When the isolated neutral Si–Co diatomic system (lowest-lying state found, measured from the free-atom dissociation limit) is calculated with scalar-relativistic r²SCAN (remark: not checked against measurements; r2SCAN's free Co atom has a configuration that isn't the lowest in CCSD(T)), the pair interaction energy at an interatomic distance of 0.8 Å is 150.8 eV, the pair interaction energy at an interatomic distance of 0.9 Å is 87.96 eV, the pair interaction energy at an interatomic distance of 1 Å is 51.86 eV, the pair interaction energy at an interatomic distance of 1.1 Å is 31.20 eV, the pair interaction energy at an interatomic distance of 1.2 Å is 18.68 eV and the pair interaction energy at an interatomic distance of 1.3 Å is 10.88 eV.
We ran scalar-relativistic Hartree-Fock on an isolated pair of neutral Tc and Ru atoms (lowest electronic state found, relative to the separate atoms) (remark: not checked against measurements) and found that its pair interaction energy at an interatomic distance of 0.7 Å is 919.6 eV, its pair interaction energy at an interatomic distance of 0.8 Å is 537.1 eV, its pair interaction energy at an interatomic distance of 0.9 Å is 313.2 eV, its pair interaction energy at an interatomic distance of 1 Å is 186.4 eV, its pair interaction energy at an interatomic distance of 1.1 Å is 112.2 eV and its pair interaction energy at an interatomic distance of 1.2 Å is 68.13 eV.
We ran scalar-relativistic Hartree-Fock on an isolated pair of neutral S and Ru atoms (lowest electronic state found, relative to the separate atoms) (remark: not checked against measurements) and found that its pair interaction energy at an interatomic distance of 0.6 Å is 744.8 eV, its pair interaction energy at an interatomic distance of 0.7 Å is 454.1 eV, its pair interaction energy at an interatomic distance of 0.8 Å is 283.0 eV, its pair interaction energy at an interatomic distance of 0.9 Å is 173.8 eV, its pair interaction energy at an interatomic distance of 1 Å is 106.1 eV and its pair interaction energy at an interatomic distance of 1.1 Å is 65.77 eV.
We ran scalar-relativistic PBE0 on an isolated pair of neutral I and Ta atoms (lowest electronic state found, relative to the separate atoms) (remark: not checked against measurements; lacks spin-orbit coupling, which matters here) and found that its pair interaction energy at an interatomic distance of 1.1 Å is 198.4 eV, its pair interaction energy at an interatomic distance of 1.2 Å is 131.8 eV, its pair interaction energy at an interatomic distance of 1.3 Å is 88.97 eV, its pair interaction energy at an interatomic distance of 1.4 Å is 60.18 eV, its pair interaction energy at an interatomic distance of 1.5 Å is 39.80 eV and its pair interaction energy at an interatomic distance of 1.6 Å is 25.68 eV.
When the isolated neutral He–Cl diatomic system (lowest-lying state found, measured from the free-atom dissociation limit) is calculated with scalar-relativistic r²SCAN (remark: not checked against measurements), the pair interaction energy at an interatomic distance of 1.2 Å is 6.014 eV, the pair interaction energy at an interatomic distance of 1.3 Å is 4.270 eV, the pair interaction energy at an interatomic distance of 1.4 Å is 3.020 eV, the pair interaction energy at an interatomic distance of 1.5 Å is 2.127 eV, the pair interaction energy at an interatomic distance of 1.6 Å is 1.492 eV and the pair interaction energy at an interatomic distance of 1.8 Å is 0.723 eV.
We ran scalar-relativistic PBE0 on the isolated neutral S–Cr diatomic system (lowest-lying state found, measured from the free-atom dissociation limit) (remark: not checked against measurements) and found that its pair interaction energy at an interatomic distance of 1.8 Å is -2.021 eV and its pair interaction energy at an interatomic distance of 2 Å is -2.984 eV.
We ran scalar-relativistic ωB97M-V on the isolated neutral Y–Xe diatomic system (lowest-lying state found, measured from the free-atom dissociation limit) (remark: not checked against measurements) and found that its pair interaction energy at an interatomic distance of 0.8 Å is 630.3 eV, its pair interaction energy at an interatomic distance of 0.9 Å is 406.1 eV, its pair interaction energy at an interatomic distance of 1 Å is 274.4 eV, its pair interaction energy at an interatomic distance of 1.1 Å is 190.8 eV, its pair interaction energy at an interatomic distance of 1.2 Å is 134.7 eV and its pair interaction energy at an interatomic distance of 1.3 Å is 96.13 eV.
When the isolated neutral B–Pd diatomic system (lowest-lying state found, measured from the free-atom dissociation limit) is calculated with scalar-relativistic LDA (remark: not checked against measurements), the pair interaction energy at an interatomic distance of 1.5 Å is -4.012 eV.
When the isolated neutral Se–Ag diatomic system (lowest-lying state found, measured from the free-atom dissociation limit) is calculated with scalar-relativistic r²SCAN (remark: not checked against measurements), the pair interaction energy at an interatomic distance of 0.3 Å is 9748.3 eV, the pair interaction energy at an interatomic distance of 0.35 Å is 6548.4 eV, the pair interaction energy at an interatomic distance of 0.4 Å is 4624.5 eV, the pair interaction energy at an interatomic distance of 0.45 Å is 3288.5 eV, the pair interaction energy at an interatomic distance of 0.5 Å is 2341.0 eV and the pair interaction energy at an interatomic distance of 0.6 Å is 1282.3 eV.
When the isolated neutral F–Sc diatomic system (lowest-lying state found, measured from the free-atom dissociation limit) is calculated with scalar-relativistic LDA (remark: not checked against measurements), the pair interaction energy at an interatomic distance of 0.4 Å is 857.3 eV, the pair interaction energy at an interatomic distance of 0.45 Å is 635.4 eV, the pair interaction energy at an interatomic distance of 0.5 Å is 466.9 eV, the pair interaction energy at an interatomic distance of 0.6 Å is 249.5 eV, the pair interaction energy at an interatomic distance of 0.7 Å is 136.4 eV and the pair interaction energy at an interatomic distance of 0.8 Å is 77.23 eV.
We ran scalar-relativistic Hartree-Fock on an isolated pair of neutral Rb and Xe atoms (lowest electronic state found, relative to the separate atoms) (remark: not checked against measurements) and found that its pair interaction energy at an interatomic distance of 2.2 Å is 7.890 eV, its pair interaction energy at an interatomic distance of 2.4 Å is 4.479 eV, its pair interaction energy at an interatomic distance of 2.6 Å is 2.540 eV, its pair interaction energy at an interatomic distance of 2.8 Å is 1.450 eV, its pair interaction energy at an interatomic distance of 3 Å is 0.845 eV and its pair interaction energy at an interatomic distance of 3.25 Å is 0.453 eV.
When the isolated neutral Re–Pb diatomic system (lowest-lying state found, measured from the free-atom dissociation limit) is calculated with scalar-relativistic r²SCAN (remark: not checked against measurements; lacks spin-orbit coupling, which matters here), the pair interaction energy at an interatomic distance of 2 Å is 2.659 eV, the pair interaction energy at an interatomic distance of 2.2 Å is -0.865 eV and the pair interaction energy at an interatomic distance of 2.4 Å is -2.153 eV.
When the isolated neutral Cu–Br diatomic system (lowest-lying state found, measured from the free-atom dissociation limit) is calculated with scalar-relativistic LDA (remark: not checked against measurements), the pair interaction energy at an interatomic distance of 2 Å is -3.969 eV.
We ran scalar-relativistic ωB97M-V on an isolated pair of neutral Ar and Cr atoms (lowest electronic state found, relative to the separate atoms) (remark: not checked against measurements) and found that its pair interaction energy at an interatomic distance of 3 Å is 0.141 eV.
When the isolated neutral Na–Zn diatomic system (lowest-lying state found, measured from the free-atom dissociation limit) is calculated with scalar-relativistic PBE0 (remark: not checked against measurements), the pair interaction energy at an interatomic distance of 0.45 Å is 892.5 eV, the pair interaction energy at an interatomic distance of 0.5 Å is 655.7 eV, the pair interaction energy at an interatomic distance of 0.6 Å is 376.9 eV, the pair interaction energy at an interatomic distance of 0.7 Å is 231.6 eV, the pair interaction energy at an interatomic distance of 0.8 Å is 143.3 eV and the pair interaction energy at an interatomic distance of 0.9 Å is 87.37 eV.
When the isolated neutral Ar–Hg diatomic system (lowest-lying state found, measured from the free-atom dissociation limit) is calculated with scalar-relativistic MP2 (remark: not checked against measurements), the pair interaction energy at an interatomic distance of 1.6 Å is 16.86 eV, the pair interaction energy at an interatomic distance of 1.8 Å is 8.584 eV, the pair interaction energy at an interatomic distance of 2 Å is 4.500 eV, the pair interaction energy at an interatomic distance of 2.2 Å is 2.384 eV, the pair interaction energy at an interatomic distance of 2.4 Å is 1.252 eV and the pair interaction energy at an interatomic distance of 2.6 Å is 0.637 eV.
We ran scalar-relativistic ωB97M-V on an isolated pair of neutral V and Lu atoms (lowest electronic state found, relative to the separate atoms) (remark: not checked against measurements) and found that its pair interaction energy at an interatomic distance of 2.2 Å is -0.514 eV.
When an isolated pair of neutral Be and I atoms (lowest electronic state found, relative to the separate atoms) is calculated with scalar-relativistic ωB97M-V (remark: not checked against measurements), the pair interaction energy at an interatomic distance of 1.6 Å is 2.061 eV, the pair interaction energy at an interatomic distance of 1.8 Å is -1.063 eV and the pair interaction energy at an interatomic distance of 2 Å is -2.246 eV.
We ran scalar-relativistic ωB97M-V on the isolated neutral Ni–Os diatomic system (lowest-lying state found, measured from the free-atom dissociation limit) (remark: not checked against measurements) and found that its pair interaction energy at an interatomic distance of 0.35 Å is 7547.2 eV, its pair interaction energy at an interatomic distance of 0.4 Å is 5090.5 eV, its pair interaction energy at an interatomic distance of 0.45 Å is 3557.5 eV, its pair interaction energy at an interatomic distance of 0.5 Å is 2553.5 eV, its pair interaction energy at an interatomic distance of 0.6 Å is 1361.2 eV and its pair interaction energy at an interatomic distance of 0.7 Å is 734.1 eV.
We ran scalar-relativistic CCSD(T) on the isolated neutral C–Mn diatomic system (lowest-lying state found, measured from the free-atom dissociation limit) (remark: not checked against measurements) and found that its pair interaction energy at an interatomic distance of 1.4 Å is -1.531 eV.
We ran scalar-relativistic ωB97M-V on an isolated pair of neutral Mg and Hg atoms (lowest electronic state found, relative to the separate atoms) (remark: not checked against measurements) and found that its pair interaction energy at an interatomic distance of 0.25 Å is 9083.5 eV, its pair interaction energy at an interatomic distance of 0.3 Å is 5829.3 eV, its pair interaction energy at an interatomic distance of 0.35 Å is 3933.5 eV, its pair interaction energy at an interatomic distance of 0.4 Å is 2753.9 eV, its pair interaction energy at an interatomic distance of 0.45 Å is 1972.7 eV and its pair interaction energy at an interatomic distance of 0.5 Å is 1437.0 eV.
When the isolated neutral Hf–Pt diatomic system (lowest-lying state found, measured from the free-atom dissociation limit) is calculated with scalar-relativistic Hartree-Fock (remark: not checked against measurements; lacks spin-orbit coupling, which matters here), the pair interaction energy at an interatomic distance of 1.8 Å is 4.166 eV and the pair interaction energy at an interatomic distance of 2 Å is 0.067 eV.
We ran scalar-relativistic MP2 on the isolated neutral Be–Tl diatomic system (lowest-lying state found, measured from the free-atom dissociation limit) (remark: not checked against measurements) and found that its pair interaction energy at an interatomic distance of 0.3 Å is 2128.1 eV, its pair interaction energy at an interatomic distance of 0.35 Å is 1458.0 eV, its pair interaction energy at an interatomic distance of 0.4 Å is 1025.8 eV, its pair interaction energy at an interatomic distance of 0.45 Å is 742.2 eV, its pair interaction energy at an interatomic distance of 0.5 Å is 551.8 eV and its pair interaction energy at an interatomic distance of 0.6 Å is 325.5 eV.
We ran scalar-relativistic ωB97M-V on the isolated neutral Li–V diatomic system (lowest-lying state found, measured from the free-atom dissociation limit) (remark: not checked against measurements) and found that its pair interaction energy at an interatomic distance of 1.3 Å is 5.225 eV, its pair interaction energy at an interatomic distance of 1.4 Å is 3.760 eV, its pair interaction energy at an interatomic distance of 1.5 Å is 2.466 eV, its pair interaction energy at an interatomic distance of 1.6 Å is 1.513 eV, its pair interaction energy at an interatomic distance of 1.8 Å is 0.238 eV and its pair interaction energy at an interatomic distance of 2 Å is -0.503 eV.
When the isolated neutral Mo–Ba diatomic system (lowest-lying state found, measured from the free-atom dissociation limit) is calculated with scalar-relativistic ωB97M-V (remark: not checked against measurements), the pair interaction energy at an interatomic distance of 2.4 Å is 0.320 eV and the pair interaction energy at an interatomic distance of 2.6 Å is 0.085 eV.
We ran scalar-relativistic LDA on an isolated pair of neutral Mg and Pt atoms (lowest electronic state found, relative to the separate atoms) (remark: not checked against measurements) and found that its pair interaction energy at an interatomic distance of 0.6 Å is 756.5 eV, its pair interaction energy at an interatomic distance of 0.7 Å is 444.8 eV and its pair interaction energy at an interatomic distance of 0.8 Å is 272.1 eV.
We ran scalar-relativistic ωB97M-V on the isolated neutral Cs–Pb diatomic system (lowest-lying state found, measured from the free-atom dissociation limit) (remark: not checked against measurements) and found that its pair interaction energy at an interatomic distance of 0.9 Å is 617.5 eV, its pair interaction energy at an interatomic distance of 1 Å is 395.1 eV and its pair interaction energy at an interatomic distance of 1.1 Å is 257.6 eV.
When the isolated neutral Cu–Sn diatomic system (lowest-lying state found, measured from the free-atom dissociation limit) is calculated with scalar-relativistic CCSD(T) (remark: not checked against measurements), the pair interaction energy at an interatomic distance of 0.8 Å is 410.9 eV, the pair interaction energy at an interatomic distance of 0.9 Å is 259.3 eV, the pair interaction energy at an interatomic distance of 1 Å is 163.0 eV, the pair interaction energy at an interatomic distance of 1.1 Å is 100.6 eV, the pair interaction energy at an interatomic distance of 1.2 Å is 62.19 eV and the pair interaction energy at an interatomic distance of 1.3 Å is 38.69 eV.
When the isolated neutral Na–Tc diatomic system (lowest-lying state found, measured from the free-atom dissociation limit) is calculated with scalar-relativistic CCSD(T) (remark: not checked against measurements), the pair interaction energy at an interatomic distance of 0.6 Å is 517.3 eV, the pair interaction energy at an interatomic distance of 0.7 Å is 303.5 eV, the pair interaction energy at an interatomic distance of 0.9 Å is 126.0 eV, the pair interaction energy at an interatomic distance of 1 Å is 83.71 eV, the pair interaction energy at an interatomic distance of 1.1 Å is 55.70 eV and the pair interaction energy at an interatomic distance of 1.2 Å is 37.21 eV.
When the isolated neutral Fe–Se diatomic system (lowest-lying state found, measured from the free-atom dissociation limit) is calculated with scalar-relativistic LDA (remark: not checked against measurements), the pair interaction energy at an interatomic distance of 2 Å is -4.590 eV.
We ran scalar-relativistic CCSD(T) on the isolated neutral As–Re diatomic system (lowest-lying state found, measured from the free-atom dissociation limit) (remark: not checked against measurements; lacks spin-orbit coupling, which matters here) and found that its pair interaction energy at an interatomic distance of 1 Å is 191.1 eV, its pair interaction energy at an interatomic distance of 1.1 Å is 121.5 eV, its pair interaction energy at an interatomic distance of 1.2 Å is 78.29 eV, its pair interaction energy at an interatomic distance of 1.3 Å is 50.40 eV, its pair interaction energy at an interatomic distance of 1.4 Å is 31.69 eV and its pair interaction energy at an interatomic distance of 1.5 Å is 18.76 eV.
We ran scalar-relativistic MP2 on an isolated pair of neutral Si and Sr atoms (lowest electronic state found, relative to the separate atoms) (remark: not checked against measurements) and found that its pair interaction energy at an interatomic distance of 0.6 Å is 613.9 eV, its pair interaction energy at an interatomic distance of 0.7 Å is 373.7 eV, its pair interaction energy at an interatomic distance of 0.8 Å is 244.4 eV, its pair interaction energy at an interatomic distance of 0.9 Å is 167.2 eV, its pair interaction energy at an interatomic distance of 1 Å is 115.3 eV and its pair interaction energy at an interatomic distance of 1.1 Å is 77.92 eV.